[r²SCAN] Hf2ZrCo (Cmcm): plasma energy = 2.49 eV, root-mean-square Fermi velocity = 2.01 ×10⁵ m/s, λ × ρ0 = 17.6 ×10⁻¹⁶ Ω m², minimum unscreened plasma frequency = 1.66 eV, largest principal plasma frequency = 3.33 eV, resistivity–mean free path product along the best axis = 10.9 ×10⁻¹⁶ Ω m²
[r²SCAN] W2Ru3Os3 (Pm): plasma energy = 5.49 eV, root-mean-square Fermi velocity = 4.27 ×10⁵ m/s, λ × ρ0 = 7.50 ×10⁻¹⁶ Ω m², minimum unscreened plasma frequency = 4.66 eV, largest principal plasma frequency = 6.81 eV, resistivity–mean free path product along the best axis = 4.93 ×10⁻¹⁶ Ω m²
[r²SCAN] Ti4FeCu (P4/mmm): plasma energy = 3.58 eV, root-mean-square Fermi velocity = 3.60 ×10⁵ m/s, λ × ρ0 = 14.4 ×10⁻¹⁶ Ω m², minimum unscreened plasma frequency = 2.40 eV, largest principal plasma frequency = 4.04 eV, resistivity–mean free path product along the best axis = 11.0 ×10⁻¹⁶ Ω m²
[r²SCAN] PdTi4S8 (F-43m): plasma energy = 0.97 eV, root-mean-square Fermi velocity = 2.31 ×10⁵ m/s, λ × ρ0 = 136 ×10⁻¹⁶ Ω m²